SevenNet-l3i5+D3(BJ) (machine-learned potential) predicts that Cd4Al6O12S (I-43m) has a bulk elastic modulus of 101 GPa.
DFT-LDA predicts that monoclinic SnZn$_{2}$GeN$_{4}$ (Pc, #7) (+1.5% uniaxial strain along [001], other dimensions held) (remark: doubtful: the differences between the cells may be largely numerical noise or rounding) has an electron band mass of 0.10 m0.